First-principles data

Crystal; Symmetry; Case; Theory; Remark; Result; measured
C2H3P; No. 36; in the C2H3As lattice; LDA; -; theoretical smallest valence-to-conduction band gap at the same k-point 2.892 eV; -
Zr3Hf2S7Se3; No. 156; -; PET-OMAD-S+D3(BJ) (machine-learned potential); -; average volume per atom 21.0 Å^3/atom; -
Ca2Rh3Zn; No. 166; +1% axial strain in the [0001] direction; PBEsol; -; theoretical band gap 0.00 eV; -
PbAg2S2; I41/amd; -; PBEsol; -; ΔH_f -0.20 eV per atom; -
VSn2Se6; No. 12; +1% axial strain in the [010] direction; r²SCAN+D3(BJ); doubtful: the k-mesh, or the interpolation on it, may be too coarse; magnetic moment 0.13 Bohr magnetons per atom; -
MnCoNi2Al4; No. 123; -; r2SCAN; -; average volume per atom 11.7 Å^3/atom; -
Cd6Hg2Se5Te3; No. 156; -; Stillinger-Weber (force field); without LO-TO splitting; highest Γ-point phonon frequency 247 1/cm; -
Sc6PSb5; No. 12; in the Sc6PAs5 lattice; PBEsol; -; average DOS within approximately ±0.4 eV of the Fermi level 0.228 states/eV per atom; -
L12 Fe3Ga; Pm-3m; -; LDA; -; magnetic moment 1.69 Bohr magnetons per atom; -
Ni3Au2CuSn2; No. 6; +2.4% axial strain in the [100] direction; r2SCAN; -; "longest Cu bond length in the first coordination shell 2.976 angstrom; ⟨ε_⊥⟩ -0.927 %"; -
ScWCo; Imma; -; PBEsol; -; "calculated density 10.30 g/cm3; a-axis length 5.076 angstrom; lattice parameter b 5.201 angstrom; avg. NN distance at the Co site (12 neighbors) 2.759 angstrom"; -
Zr2PdLi3Al2; No. 156; in the Zr2PdCu3Al2 lattice; PBEsol; -; theoretical band gap 0.00 eV; -
SrCrO2; P4/mmm; on the lattice of SrCuO2; optB88-vdW; -; "average DOS within approximately ±0.2 eV of the Fermi level 0.749 states/eV per atom; average v_F 2.073 10⁵ m/s; near-E_F spin polarization 76.73 %; highest spin moment of any atom 2.753 μ_B"; -
cyclohexasulfur (S); -; ε_biax = -2.25% in the (11-20) plane; DD-r²SCANH; -; "strong-absorption edge at α = 10 × 10⁴ cm⁻¹ 4.769 eV; spectral reflectance at 589 nm 16.23 %; refractive index n (λ = 589 nm) 2.349; k at 589 nm 0.000; refractive index n (λ = 193 nm) 2.479; k at 193 nm 1.545"; unstrained S (α, orthorhombic, Fddd): refractive index = 2.0377 (at 589 nm, orthorhombic)
Pb2Cd2SnSe5; No. 160; R3m ordering, 12% unlike pairs; r2SCAN; -; relative energy taking the R-3m atomic ordering with 0% unlike-species pairs as zero -1.957 meV/atom; -
La2AsPO8; No. 82; +2% axial strain in the [100] direction; HSE06; -; theoretical band gap 6.41 eV; -